Calculated properties

r2SCAN+rVV10 run on film of cubic BeS(110) on rock-salt KI(110), lattice match 3 finished: ideal work of separation (W_sep) = 0.452 J/m^2, smallest cross-interface atomic separation = 2.53 Å, dipole potential step across the interface = 1.28 eV
r2SCAN+rVV10 run on film of hexagonal Hf5Ge3(10-10) on tetragonal SnO(001) (remark: this method failed a lab check: work of separation) finished: ideal work of separation (W_sep) = 1.41 J/m^2
r2SCAN+rVV10 run on film of CsCl-type NdCd(100) on hexagonal Si3N4(10-10) (remark: this method failed a lab check: work of separation) finished: ideal work of separation (W_sep) = 3.07 J/m^2
r2SCAN+rVV10 run on film of orthorhombic AlGaN2(100) [wurtzite (11-20)] on wurtzite-derived Zn2PN3(100) finished: ideal work of separation (W_sep) = 4.14 J/m^2, smallest cross-interface atomic separation = 1.94 Å, dipole potential step across the interface = 0.730 eV